First-principles data

Q: What does HSE06@PBE give for AlGaInAs$_{3}$ (P1)?
A: The theoretical widest gap near the Fermi level is 0.878 eV and the theoretical gap between filled and empty levels is 0.878 eV.

Experimentally, Si3N4 (amorphous) has a band gap of 5.0 eV (stoichiometric).
Q: What does GGA-PBEsol give for willemite-II silicon nitride (I$\bar{4}$3d)?
A: The theoretical widest gap near the Fermi level is 3.875 eV and the theoretical gap between filled and empty levels is 3.875 eV.

Q: What does HSE06 give for Ge$_\text{Al}$ in a sheet of aluminum nitride (AlN) (sublattice concentration 1/16) (remark: doubtful: the k-mesh, or the interpolation on it, may be too coarse)?
A: The theoretical widest gap near the Fermi level is 3.733 eV, the net spin moment of the cell is 1 μB and the largest spin moment on one atom is 0.040 μB.

When P3N5 (amorphous) is measured, the optical gap is 5.1 eV (film, approximate value).
Task: estimate the LDA result for γ-triphosphorus pentanitride.
Answer: theoretical widest gap near the Fermi level 2.475 eV and theoretical gap between filled and empty levels 2.475 eV